DFT results

When the thallium cadmium niobium oxide Tl₄CdNb₂O₈ (space group P1̄) is calculated with r2SCAN with independent particles and HSE06's gap, the Abbe no. is 14.9, the polarization-dependent absorption edge shift is 0.42 eV, the independent-particle electronic dielectric constant is 4.35, the theoretical maximum solar cell efficiency for a film 500 nm thick is 1.1 % and the α(589 nm) is 0.00 per μm. We ran r2SCAN with independent particles and HSE06's gap on the gallium oxide GaO (space group P4₂/m) and found that its Abbe no. is 19.6, its polarization-dependent absorption edge shift is 1.32 eV, its independent-particle electronic dielectric constant is 3.55, its theoretical maximum solar cell efficiency for a film 500 nm thick is 0.2 % and its α(589 nm) is 0.00 per μm.